Simulation summary

With harmonic transition-state theory on rev-vdW-DF2, we obtain for the reaction MoH2Cp2* → MoHCp2* + H* on Mo(321) precovered with 6.6 CO per nm² (1.67 nm² cell) (remark: this method missed its lab check on clean surfaces' barriers; may be too fast, as any rise to the separated fragments isn't counted) a log10 of the reactive sticking probability at 300 °C, assuming no blocking by the layer of 0.0.

With harmonic transition-state theory on optB88-vdW//rev-vdW-DF2, we obtain for the reaction Rh(C2H4)2(acac)* → Rh(CH3C(O)CHC(CH2)O)(C2H4)2* + H* on Rh(211) precovered with 7.9 O per nm² (1.78 nm² cell, acac: acetylacetonate) (remark: the same calculation in rev-vdW-DF2 missed its lab check on clean surfaces' barriers; the surface itself rearranges; any barrier to entering the layer is left out; may be too fast, as any rise to the separated fragments isn't counted) a log10 of the reactive sticking probability at 300 °C, assuming no blocking by the layer of -3.5.

With harmonic transition-state theory on r2SCAN+rVV10//rev-vdW-DF2, we obtain for the reaction Ir(CH2CHCHCH2)(Cp)* → Ir(cyclo[CCHCHCHCH])(CH2CHCHCH2)* + H* on Ir(111) precovered with 7.4 O per nm² (1.61 nm² cell) (remark: the same calculation in rev-vdW-DF2 missed its lab check on clean surfaces' barriers; any barrier to entering the layer is left out; may be too fast, as any rise to the separated fragments isn't counted) a log10 of the reactive sticking probability at 300 °C, assuming no blocking by the layer of 0.0.

With harmonic transition-state theory on r2SCAN+rVV10//rev-vdW-DF2, we obtain for the reaction Ru(CH2CHCHCH2)(PhEt)* → Ru(cyclo[C(CHCH3)CHCHCHCHCH])(CH2CHCHCH2)* + H* on Ru(0001) precovered with 5.0 O per nm² (1.59 nm² cell, PhEt: ethylbenzene) (remark: the same calculation in rev-vdW-DF2 missed its lab check on clean surfaces' barriers; may be too fast, as any rise to the separated fragments isn't counted) a log10 of the reactive sticking probability at 300 °C, assuming no blocking by the layer of 0.0.